According to DFT (PBEsol), ScOsGe (P-62m) (r2SCAN structure) has a product ρλ of resistivity and mean free path (constant mean free path, along a) of 258 ×10⁻¹⁶ Ω m², a product ρλ of resistivity and mean free path (constant mean free path, along c) of 9.95 ×10⁻¹⁶ Ω m² and a product ρλ of resistivity and mean free path (constant mean free path, from the conductivity's mean over directions) of 27.7 ×10⁻¹⁶ Ω m².
According to r2SCAN with spin–orbit coupling, lutetium monosilicide (LuSi) (Cmcm, orthorhombic) (r2SCAN-optimized geometry with lattice parameters c < a < b) has a product ρλ of resistivity and mean free path (constant mean free path, along a) of 45.7 ×10⁻¹⁶ Ω m², a product ρλ of resistivity and mean free path (constant mean free path, along b) of 31.3 ×10⁻¹⁶ Ω m², a product ρλ of resistivity and mean free path (constant mean free path, along c) of 7.46 ×10⁻¹⁶ Ω m² and a product ρλ of resistivity and mean free path (constant mean free path, from the conductivity's mean over directions) of 16.0 ×10⁻¹⁶ Ω m².
According to DFT (r2SCAN), Nb5Ni4P4 (I4/m) (r2SCAN structure) has a product ρλ of resistivity and mean free path (constant mean free path, along a) of 25.0 ×10⁻¹⁶ Ω m², a product ρλ of resistivity and mean free path (constant mean free path, along c) of 20.8 ×10⁻¹⁶ Ω m² and a product ρλ of resistivity and mean free path (constant mean free path, from the conductivity's mean over directions) of 23.4 ×10⁻¹⁶ Ω m².
According to LAK, the barium magnesium germanide BaMg4Ge3 (P4/mmm, tetragonal) (r2SCAN lattice parameters and atomic positions) (remark: its Fermi surface is small, so slight doping could change this greatly) has a product ρλ of resistivity and mean free path (constant mean free path, along a) of 349 ×10⁻¹⁶ Ω m², a product ρλ of resistivity and mean free path (constant mean free path, along c) of 529 ×10⁻¹⁶ Ω m² and a product ρλ of resistivity and mean free path (constant mean free path, from the conductivity's mean over directions) of 393 ×10⁻¹⁶ Ω m².
According to DFT (PBEsol), molybdenum phosphide (MoP) (P-6m2, hexagonal) (remark: not checked against measurements) has a product ρλ of resistivity and mean free path (constant mean free path, along a) of 12.4 ×10⁻¹⁶ Ω m², a product ρλ of resistivity and mean free path (constant mean free path, along c) of 8.93 ×10⁻¹⁶ Ω m² and a product ρλ of resistivity and mean free path (constant mean free path, averaged over directions) of 11.0 ×10⁻¹⁶ Ω m².
According to DFT (PBEsol), the scandium thallium carbide Sc3TlC (Pm-3m, cubic) (r2SCAN lattice parameters and atomic positions) (remark: its Fermi surface is small, so slight doping could change this greatly) has a product ρλ of resistivity and mean free path (constant mean free path) of 368 ×10⁻¹⁶ Ω m².
At the r2SCAN with spin–orbit coupling level, LaPd (Cmcm) (r2SCAN structure, axes a < c < b) shows a product ρλ of resistivity and mean free path (constant mean free path, along a) of 13.0 ×10⁻¹⁶ Ω m², a product ρλ of resistivity and mean free path (constant mean free path, along b) of 17.1 ×10⁻¹⁶ Ω m², a product ρλ of resistivity and mean free path (constant mean free path, along c) of 9.35 ×10⁻¹⁶ Ω m² and a product ρλ of resistivity and mean free path (constant mean free path, from the conductivity's mean over directions) of 12.4 ×10⁻¹⁶ Ω m².
According to LAK, the Nb-Ga-Sn compound Nb5GaSn2 (I4/mcm, tetragonal) (r2SCAN lattice parameters and atomic positions) has a product ρλ of resistivity and mean free path (constant mean free path, along a) of 27.7 ×10⁻¹⁶ Ω m², a product ρλ of resistivity and mean free path (constant mean free path, along c) of 15.6 ×10⁻¹⁶ Ω m² and a product ρλ of resistivity and mean free path (constant mean free path, from the conductivity's mean over directions) of 22.0 ×10⁻¹⁶ Ω m².
According to LAK, YIr2Si2 (P4/nmm) (r2SCAN structure) has a product ρλ of resistivity and mean free path (constant mean free path, along a) of 11.9 ×10⁻¹⁶ Ω m², a product ρλ of resistivity and mean free path (constant mean free path, along c) of 45.6 ×10⁻¹⁶ Ω m² and a product ρλ of resistivity and mean free path (constant mean free path, from the conductivity's mean over directions) of 15.8 ×10⁻¹⁶ Ω m².
According to hybrid DFT (HSE06), Ag2ScAl (Fm-3m) (remark: not checked against measurements) has a product ρλ of resistivity and mean free path (constant mean free path) of 14.8 ×10⁻¹⁶ Ω m².
At the DFT (PBEsol) level, Li2AuGa (F-43m) (r2SCAN structure) shows a product ρλ of resistivity and mean free path (constant mean free path) of 8.98 ×10⁻¹⁶ Ω m².
At the DFT (r2SCAN) level, the calcium nickel germanide CaNi2Ge2 (I4/mmm, tetragonal) (r2SCAN lattice parameters and atomic positions) shows a product ρλ of resistivity and mean free path (constant mean free path, along a) of 9.04 ×10⁻¹⁶ Ω m², a product ρλ of resistivity and mean free path (constant mean free path, along c) of 11.7 ×10⁻¹⁶ Ω m² and a product ρλ of resistivity and mean free path (constant mean free path, from the conductivity's mean over directions) of 9.79 ×10⁻¹⁶ Ω m².